DFT results

Ba2Ag3AlSn4 (P-4m2, No. 115)
functional: DFT (r2SCAN)
Sn 5s orbital occupancy per atom: 1.6
normalized first moment of the occupied Sn 5s projected density of states about EF: -7.25 eV
Sn 5p orbital occupancy per atom: 3.2
normalized first moment of the occupied Sn 5p projected density of states about EF: -2.44 eV